DFT results

## amorphous In-Ga-Zn oxide (In:Ga:Zn = 2:1:2), In atom (bonded to 6 O; to 7 O without the defect; 3.72 Å from the defect) at interstitial H (charge +1; as a hydroxyl; nearest metals Zn at 2.5 Å, Zn at 2.6 Å, In at 2.8 Å, In at 2.8 Å and In at 3.2 Å)
LAK on r²SCAN geometries results
remark: such values missed their lab check, which had only other elements; a learned potential made the glass; includes a lasting rearrangement of the glass; the sign means little, as η is near 1
¹¹⁵In NQCC (C_Q): 223 MHz

## a-InGaZnO₄ terminated by OH at an areal density of 6.9 nm⁻², band of the O-H stretch of weakly hydrogen-bonded OH bonded to two Zn (one mode per cell) at the reacting site after the step O-H* + SiH3(NiPr2) → O-SiH3* + HNiPr2, in-plane cell area of 1.2 nm²
PBEsol results
remark: one small patch, and a learned potential made the glass; the product may have lower forms
average length of the stretching bonds: 0.985 Å

## one adsorbed Zn atom on an Rh(110) substrate
r²SCAN+rVV10 results
remark: this method missed its lab check on metal adatoms; the slab's magnetism may be an artefact
adsorption energy relative to the free atom (negative = bound): -2.669 eV

## SiHCl2 adsorbed on Ni/Si-terminated NiSi(111) precovered with 6.9 Cl per nm², 1.16 nm² cell
rev-vdW-DF2 results
remark: this method missed its lab check on clean surfaces
E_f [HCl(g)/SiH₄(g)/H₂(g) reference]: -1.80 eV
adsorption energy penalty vs. the clean surface (positive = weaker binding): 0.85 eV

## AlAs (F-43m) with Cd on 6.25% of the Al sites (1.4×10²¹ cm⁻³), periodic array of neutral dopants, at the undoped r2SCAN lattice, no spin-orbit coupling
TASK on r²SCAN geometries results
remark: not checked against measurements
shift of the lowest VBM sublevel (doped − undoped): -0.551 eV
spectral weight w of the lowest-lying state split from the VB edge: 16 %
doping-induced shift of the second-lowest sublevel of the split valence band edge: 0.222 eV
spectral weight (SW) of the second lowest of the levels split from the top of the valence band: 81 %

## Si0.5Ge0.5(100), with OH on each dimer's Si and H on its Ge, on alternate sides of the row, etch step (*Ge)2(*GeH)Si(OH) + HF(g) + H2O(g) → (*Ge)2SiF(OH) + *GeH2 + H2O(g) (HF breaking the Si-Ge dimer bond, with H2O as the proton's relay), at the Si that starts bonded to O at 1.66, Ge at 2.39, Ge at 2.39 and Ge at 2.46 Å, whose 2.46 Å bond breaks, 1.22 nm² cell
r²SCAN+rVV10 results
remark: its k-points omit Γ, so the gap may be too wide; one random arrangement of the alloy
calculated thin-slab bandgap (before the etch step, surface states included): 1.49 eV
calculated thin-slab E_gap incl. surface states after reaction and desorption of any volatile product: 1.50 eV

## Si(111) with one Si-H bond per outermost atom, of which 5.2 per nm² are converted to Si-I, recoil ejection of SiI from the surface, kick along the outward normal to the group SiI as a whole, which has 3 Si-Si bonds to the surface and whose Si lies 2.45 Å below the highest atom, 1.15 nm² cell at 0 K, one trajectory after a recoil of 29.17 eV, the departing fragment being the kicked atoms with any ligands that hung on them, less any that have broken away
r²SCAN molecular dynamics results
retarding force on the leaving fragment at 64.91 fs: 1.28 eV/Å
retarding force on the leaving fragment at 74.87 fs: 0.88 eV/Å
retarding force on the leaving fragment at 124.79 fs: -0.06 eV/Å

## regular Si-Si bond + F near the SiO₂/Si(001) interface (model 2), 1.9 Å from interface 1 on the Si side
HISS results
remark: one site in one model; the passivant doesn't stay bonded at the defect; the defect moves or rebonds away from this site; its rebonding leaves an atom further out short of a bond; not checked against measurements
BE relative to gas-phase atomic F (EC − EF = 0 in Si, positive = favorable binding): 3.95 eV

## amorphous GaZnO_x (Ga/Zn = 5/1), O atom (bonded to 2 Ga; to 3 Ga without the defect; 1.83 Å from the defect) at interstitial H (charge +1; as a hydroxyl; nearest metals Ga at 2.4 Å, Ga at 2.5 Å, Ga at 2.7 Å, Ga at 3.1 Å and Ga at 3.4 Å)
r2SCAN results
remark: not checked against measurements; a learned potential made the glass; includes a lasting rearrangement of the glass; without the cell's charged background, about 0.2 eV higher per unit of positive charge; with the core hole its sign may differ
O 1s binding energy shift without final-state effects, relative to the O average in the defect-free film: -0.16 eV
initial-state O 1s core-level binding energy shift relative to the same atom in the defect-free structure: -0.45 eV

## B1 magnesium oxide, Na-vacancy pair (Na_Mg–Va_O), charge -1, atom: Na with 5 O at 2.22 to 2.24 Å, part of the defect
HSE06 ΔSCF on r²SCAN geometries results
remark: such values missed their lab check, which had only other elements
Na 1s core-level shift with respect to Na_Mg in the -1 charge state: -0.17 eV

## Ti5Si3 (space group P63/mcm), dissolved Fe, rich limits set by the pure elements or spontaneous vacancies, ignoring other compounds
optB86b-vdW on r²SCAN geometries results
remark: the same calculation in r2SCAN missed its lab check; this route is in doubt
Q (V_Ti mechanism, equilibrium, Ti-rich, from the most stable site): 5.97 eV
activation energy for Ti-vacancy-mediated diffusion at equilibrium under Si-rich conditions, referenced to the most stable site: 4.17 eV

## α-cristobalite SiO2(101) with 4.9 single silanols per nm², reaction O-Zr(NMe2)3* + OH → O-Zr(NMe2)2(OH)* + NMe2 (ligand's substitution by a radical; following O-H* + Zr(NMe2)4 → O-Zr(NMe2)3* + HNMe2; the grafted Zr is bonded to one O and one OH of the surface), 1.63 nm² cell
r²SCAN+rVV10 results
remark: not checked against measurements; the starting surface has a lower form
reaction energy after desorption of the gaseous product, relative to the separated reactants: -1.77 eV